| formula | space group | case | theory | result | measured |
|---|---|---|---|---|---|
| Cu5Co7 | P3m1 | - | r2SCAN | ρ 9.123 g/cm^3; nearest-neighbor distance averaged over all atoms 2.467 Å; a 2.485 Å; cell length c 24.85 Å; mean distance d_avg of the 12 nearest atoms from the Cu site 2.518 Å | - |
| GeP | P-3m1 | - | rev-vdW-DF2 | ρ 4.241 g/cm^3; nearest-neighbor distance averaged over all atoms 2.383 Å; a 3.711 Å; cell length c 6.802 Å; mean distance d_avg of the 4 nearest atoms from the Ge site 2.409 Å | GeP (tetragonal high-pressure phase (distorted NaCl), quenched, I4mm): density 4.9 g/cm³ (X-ray density) |
| MnAl2 | P4/mmm | - | PBEsol | ρ 3.870 g/cm^3; nearest-neighbor distance averaged over all atoms 2.483 Å; a 4.203 Å; cell length c 2.644 Å; mean distance d_avg of the 15 nearest atoms from the Al site 3.133 Å | - |
| orthorhombic Ba3PbO4 | #65 | - | HSE06 | ρ 7.008 g/cm^3; nearest-neighbor distance averaged over all atoms 2.710 Å; a 7.705 Å; cell parameter along the b axis 10.87 Å; cell length c 3.866 Å; mean distance d_avg of the 6 nearest atoms from the Pb site 2.714 Å | - |
| tetragonal Ag2CdSnSe4 | #82 | - | r2SCAN | ρ 5.641 g/cm^3; nearest-neighbor distance averaged over all atoms 2.597 Å | Ag2CdSnSe4 (orthorhombic, Cmc21): density 5.821 g/cm³ (X-ray density) |
| cubic KVN2 | #227 | - | HSE06 | ρ 2.869 g/cm^3; nearest-neighbor distance averaged over all atoms 2.175 Å; a 8.176 Å; mean distance d_avg of the 20 nearest atoms from the K site 3.450 Å | - |
| rhombohedral ordered Cd0.75Zn0.25S | #166 | - | r2SCAN | ρ 5.728 g/cm^3; nearest-neighbor distance averaged over all atoms 2.661 Å; a 3.781 Å; cell length c 37.29 Å; mean distance d_avg of the 6 nearest atoms from the Cd site 2.712 Å | - |
| triclinic C6H6In2F2Se4 | #2 | at 1 GPa | HSE06+D3 | ρ 3.451 g/cm^3; nearest-neighbor distance averaged over all atoms 1.431 Å; Se-site bond distance averaged over the first neighbor shell 1.471 Å | - |